First-principles data

- amorphous In-Zn mixed oxide with a molar In-to-Zn ratio of 1:1, In atom (bonded to 5 O and 1 H; to 5 O without the defect; 2.02 Å from the defect) at interstitial H (charge -1; as H on metal; nearest metals Zn at 1.6 Å, In at 2.0 Å, Zn at 2.4 Å, Zn at 2.7 Å and Zn at 3.1 Å): LAK on r²SCAN geometries (remark: such values missed their lab check, which had only other elements; a learned potential made the glass; usually not the lowest form at this charge; includes a lasting rearrangement of the glass) QCC C_Q for In-115 241 MHz
- amorphous In2O3, In atom (bonded to 5 O; 3.80 Å from the defect) at interstitial H (charge -1; as H on metal; nearest metals In at 2.1 Å, In at 2.2 Å, In at 2.4 Å, In at 2.5 Å and In at 3.2 Å): LAK on r²SCAN geometries (remark: such values missed their lab check, which had only other elements; a learned potential made the glass; usually not the lowest form at this charge; includes a lasting rearrangement of the glass) QCC C_Q for In-115 -130 MHz
- a-In–Ga–Zn–O with cation ratio In:Ga:Zn = 4:1:1, In atom (bonded to 5 O; to 6 O without the defect; 2.84 Å from the defect) at an O vacancy (charge +2; the missing O was bonded to 3 In; nearest metals In at 2.3 Å, In at 2.4 Å, In at 2.8 Å, In at 3.6 Å and In at 3.6 Å): LAK on r²SCAN geometries (remark: such values missed their lab check, which had only other elements; a learned potential made the glass; includes a lasting rearrangement of the glass) QCC C_Q for In-115 -292 MHz
- a-In–Ga–Zn–O with cation ratio In:Ga:Zn = 5:1:6, In atom (bonded to 5 O at 2.09 to 2.20 Å), quenched structure 6, no defects: r²SCAN (remark: such values missed their lab check, which had only other elements; a learned potential made the glass) QCC C_Q for In-115 -124 MHz, ηQ 0.66
- amorphous In-Zn mixed oxide with a molar In-to-Zn ratio of 5:1, In atom (bonded to 5 O; 2.86 Å from the defect) at an O vacancy holding two H (charge +2; as one H on metal and a hydroxyl; the missing O was bonded to 3 In; nearest metals In at 1.9 Å, In at 2.2 Å, In at 2.7 Å, In at 3.1 Å and In at 3.3 Å): LAK on r²SCAN geometries (remark: such values missed their lab check, which had only other elements; a learned potential made the glass) QCC C_Q for In-115 -108 MHz
- amorphous In-Ga-Zn oxide (In:Ga:Zn = 2:1:1), In atom (bonded to 5 O; 3.80 Å from the defect) at an O vacancy holding one H (charge -1; as H on metal; the missing O was bonded to 2 In and 1 Ga; nearest metals In at 2.0 Å, In at 2.1 Å, Ga at 2.1 Å, Zn at 2.7 Å and Zn at 3.2 Å): LAK on r²SCAN geometries (remark: such values missed their lab check, which had only other elements; a learned potential made the glass; it may ionize in a larger cell; metals trap two of the electrons, and in HSE06 such forms are almost never as stable as charge +1; the sign means little, as η is near 1) QCC C_Q for In-115 -297 MHz
- amorphous In-Zn mixed oxide with a molar In-to-Zn ratio of 1:3, In atom (bonded to 5 O at 2.10 to 2.20 Å), quenched structure 7, no defects: HSE06 on r²SCAN geometries (remark: such values missed their lab check, which had only other elements; a learned potential made the glass) QCC C_Q for In-115 -89 MHz
- amorphous In-Ga mixed oxide with a molar In-to-Ga ratio of 3:1, In atom (bonded to 5 O; 3.95 Å from the defect) at an O vacancy (charge +2; the missing O was bonded to 3 In; nearest metals In at 2.2 Å, In at 2.3 Å, In at 2.4 Å, Ga at 3.6 Å and Ga at 3.8 Å): HSE06 on r²SCAN geometries (remark: such values missed their lab check, which had only other elements; a learned potential made the glass; includes a lasting rearrangement of the glass) QCC C_Q for In-115 -282 MHz